Calculated properties

| Crystal | Symmetry | Method | Remark | Conduction-band effective mass [m_0] |
|---|---|---|---|---|
| IrNbHf2O8 | Cmm2, no. 35 | DFT-LDA | doubtful | 0.66 |
| Cs3BS3 | P63/m, no. 176 | GGA-PBEsol | - | 0.63 |
| Sn2Ti2O7 | C2/m, no. 12 | DFT-LDA | - | 0.15 |
| V2Cs2Br5Cl | Amm2, no. 38 | DFT-LDA | not the ground state; doubtful: the gap is so narrow that the bands may be inverted | 1.63 |
| NaRb2TeH | P4/mmm, no. 123 | DFT-LDA | - | 0.38 |
| TaNaCs2Se4 | I-42m, no. 121 | vdW-DF3-opt1 | - | 0.75 |
| PdNa2S2 | Cmc21, no. 36 | r²SCAN+rVV10 | - | 0.71 |
| KRb3Tl4S4 | P3m1 | GGA-PBEsol | - | 0.30 |
| NaY2AgSe4 | P2/m | r²SCAN | doubtful | 0.59 |
| AlInSe3 | C2/m, no. 12 | rVV10 | - | 0.11 |
| Ca4As2HI | R-3m, no. 166 | GGA-PBEsol | - | 0.57 |
| Na2LiInI4 | I4/mmm | GGA-PBEsol | - | 0.22 |